Computed values

According to DFT-HSE06, a neutral missing cadmium atom in a sheet of cadmium(II) iodide (36 atoms per supercell) has an E_vac − E_CBM of 6.8 eV. According to DFT-PBEsol, the (010) surface of KCaBrI2 (space group P21/m) (4.6 Å film) has an E_vac − E_CBM of 2.5 eV. According to HSE12s, the (010) surface of K2HSBr (space group P21/m) (12.0 Å film) has an E_vac − E_CBM of 1.5 eV. According to r2SCAN+SOC, the (1 1 0) surface plane of tetragonal HgSb2 (space group I4_1/amd, No. 141) (t_film = 8.2 Å) has an E_vac − E_CBM of 3.8 eV.